Computed values

r²SCAN+rVV10//rev-vdW-DF2 predicts that loss of a C atom from CC(O)O* to the Ru(0001) surface, leaving CO₂* + C* (remark: not checked against measurements) has a reaction energy at infinite separation of the adsorbed species of -0.50 eV.